Simulation summary

Within r2SCAN, an In atom (bonded to 5 O at 2.05 to 2.26 Å) in a-InGaZnO (In:Ga:Zn = 3:2:1) (melt-quench model no. 8, without defects) (remark: such values missed their lab check, which had only other elements; a learned potential made the glass) is found to have a ¹¹⁵In quadrupolar coupling constant C_Q of -140 MHz and a η (EFG) of 0.74.
Within r2SCAN, an In atom (bonded to 5 O at 2.08 to 2.15 Å) in amorphous In-Zn oxide (In:Zn = 5:1) (defect-free, quenched sample 3) (remark: such values missed their lab check, which had only other elements; a learned potential made the glass; the sign means little, as η is near 1) is found to have a ¹¹⁵In quadrupolar coupling constant C_Q of -126 MHz and a η (EFG) of 1.